Calculated properties

At the r2SCAN+rVV10 level, a 4-atom Cu cluster on α-cristobalite SiO2(101) with 4.9 Cl per nm² (lowest heaped or upright form) shows a closest Cu···Cu contact within the cluster of 2.22 Å, a minimum distance to surface Cl atoms of 2.23 Å, a cluster charge by Bader (QTAIM) partitioning of 0.03 e, a Hirshfeld-partitioned net spin moment on the supported cluster of 0.0 μ_B and a cluster–support adhesion energy, E_adh (gas-phase cluster fixed in the adsorbed geometry as reference, positive for binding) of 1.14 eV.
At the r2SCAN+rVV10 level, Cu_6/α-MoO3(010) (clean surface) (most favorable stacked or standing-up configuration) (remark: may include a change of the surface itself) shows a closest Cu···Cu contact within the cluster of 2.25 Å, a minimum distance to surface O atoms of 1.83 Å, a cluster charge by Bader (QTAIM) partitioning of 2.10 e, a Hirshfeld-partitioned net spin moment on the supported cluster of 0.0 μ_B and a cluster–support adhesion energy, E_adh (gas-phase cluster fixed in the adsorbed geometry as reference, positive for binding) of 7.34 eV.
At the PBEsol level, Cu_5/θ-TaN(0001)-Ta (clean surface, Ta-terminated) (most favorable stacked or standing-up configuration) shows a closest Cu···Cu contact within the cluster of 2.36 Å, a minimum distance to surface Ta atoms of 2.50 Å, a cluster charge by Bader (QTAIM) partitioning of -1.48 e, a Hirshfeld-partitioned net spin moment on the supported cluster of 0.0 μ_B and a cluster–support adhesion energy, E_adh (gas-phase cluster fixed in the adsorbed geometry as reference, positive for binding) of 11.58 eV.
According to r2SCAN+rVV10, a 2-atom Cu cluster on Si(100)-(2×1), with one NH2 and one H on each dimer, and every NH2 on the same side of the row (lowest flat-lying form) (remark: may include a change of the surface itself; an atom lies within the surface) has a closest Cu···Cu contact within the cluster of 2.27 Å, a minimum distance to surface H atoms of 1.74 Å, a cluster charge by Bader (QTAIM) partitioning of 0.01 e, a Hirshfeld-partitioned net spin moment on the supported cluster of 0.0 μ_B and a cluster–support adhesion energy, E_adh (gas-phase cluster fixed in the adsorbed geometry as reference, positive for binding) of 3.15 eV.
At the r2SCAN+rVV10 level, Cu5 cluster adsorbed on the clean (-111) surface of monoclinic ZrO2 (lowest-energy flat-lying configuration) shows a closest Cu···Cu contact within the cluster of 2.28 Å, a minimum distance to surface O atoms of 1.90 Å, a cluster charge by Bader (QTAIM) partitioning of 0.24 e, a Hirshfeld-partitioned net spin moment on the supported cluster of 0.6 μ_B and a cluster–support adhesion energy, E_adh (gas-phase cluster fixed in the adsorbed geometry as reference, positive for binding) of 4.84 eV.
At the PBEsol level, cluster of 4 Cu atoms on Rh(111) (lowest-energy flat-lying configuration) shows a closest Cu···Cu contact within the cluster of 2.46 Å, a minimum distance to surface Rh atoms of 2.46 Å, a cluster charge by Bader (QTAIM) partitioning of 0.42 e, a Hirshfeld-partitioned net spin moment on the supported cluster of 0.0 μ_B and a cluster–support adhesion energy, E_adh (gas-phase cluster fixed in the adsorbed geometry as reference, positive for binding) of 8.29 eV.
According to r2SCAN+rVV10, a 4-atom copper nucleus on the clean GaAs(110) surface (most favorable stacked or standing-up configuration) (remark: an atom lies within the surface) has a closest Cu···Cu contact within the cluster of 2.42 Å, a minimum distance to surface Ga atoms of 2.37 Å, a cluster charge by Bader (QTAIM) partitioning of 0.49 e, a Hirshfeld-partitioned net spin moment on the supported cluster of 0.0 μ_B and a cluster–support adhesion energy, E_adh (gas-phase cluster fixed in the adsorbed geometry as reference, positive for binding) of 8.60 eV.
At the r2SCAN+rVV10 level, a 5-atom Cu cluster on β-Si3N4(0001) with 6.0 Si-H and 6.0 NH per nm² (lowest heaped or upright form) shows a closest Cu···Cu contact within the cluster of 2.30 Å, a minimum distance to surface H atoms of 1.80 Å, a cluster charge by Bader (QTAIM) partitioning of 0.01 e, a Hirshfeld-partitioned net spin moment on the supported cluster of 0.8 μ_B and a cluster–support adhesion energy, E_adh (gas-phase cluster fixed in the adsorbed geometry as reference, positive for binding) of 2.20 eV.
According to r2SCAN+rVV10, a 4-atom Cu cluster on bare Si0.5Ge0.5(100), with buckled dimers (p(2×2)) (lowest-energy flat-lying configuration) has a closest Cu···Cu contact within the cluster of 2.37 Å, a minimum distance to surface Si atoms of 2.37 Å, a cluster charge by Bader (QTAIM) partitioning of 0.29 e, a Hirshfeld-partitioned net spin moment on the supported cluster of 0.0 μ_B and a cluster–support adhesion energy, E_adh (gas-phase cluster fixed in the adsorbed geometry as reference, positive for binding) of 7.55 eV.
At the r2SCAN+rVV10 level, cluster of 3 Cu atoms on Pt(111) (lowest-energy flat-lying configuration) (remark: the program warned about an electronic state) shows a closest Cu···Cu contact within the cluster of 2.51 Å, a minimum distance to surface Pt atoms of 2.49 Å, a cluster charge by Bader (QTAIM) partitioning of 0.81 e, a Hirshfeld-partitioned net spin moment on the supported cluster of 0.0 μ_B and a cluster–support adhesion energy, E_adh (gas-phase cluster fixed in the adsorbed geometry as reference, positive for binding) of 8.05 eV.
According to r2SCAN+rVV10, a cluster of 2 Cu atoms on TiN(111) where the next N layer is replaced in full by F (lowest-energy flat-lying configuration) (remark: an idealized termination) has a closest Cu···Cu contact within the cluster of 2.18 Å, a minimum distance to surface F atoms of 2.74 Å, a cluster charge by Bader (QTAIM) partitioning of 0.11 e, a Hirshfeld-partitioned net spin moment on the supported cluster of 0.0 μ_B and a cluster–support adhesion energy, E_adh (gas-phase cluster fixed in the adsorbed geometry as reference, positive for binding) of 0.31 eV.
According to r2SCAN+rVV10, a 2-atom Cu cluster on Mo(110) (lowest flat-lying form) has a closest Cu···Cu contact within the cluster of 2.49 Å, a minimum distance to surface Mo atoms of 2.49 Å, a cluster charge by Bader (QTAIM) partitioning of -0.53 e, a Hirshfeld-partitioned net spin moment on the supported cluster of 0.0 μ_B and a cluster–support adhesion energy, E_adh (gas-phase cluster fixed in the adsorbed geometry as reference, positive for binding) of 5.82 eV.